Computed values

With HSE06, we obtain for monoclinic Cd2Hf2Pt3 (Cm, No. 8) an atomic volume of 19 A^3/atom. With SCAN+rVV10, we obtain for Sr2Pd (I4/mcm) an electronic DOS in a window of about ±0.2 eV centered on the Fermi energy of 0.476 states/eV per atom. Calculations on Mn3FeB2C2 (Pm) with MACE-MPA-0 (machine-learned potential) (remark: doubtful: it relaxed to a cell whose proportions differ from the given one's by over 8%) yield an incompressibility of 223 GPa. Calculations on the (110) surface of ScVFe2 (P4/mmm) (6.2 Å film) with WC (remark: doubtful) yield an electronic DOS in a window of about ±0.2 eV centered on the Fermi energy of 1.238 states/eV per atom, a spin polarization near EF of -45.29 % and a maximum spin magnetic moment on a single atom of 1.801 Bohr magnetons.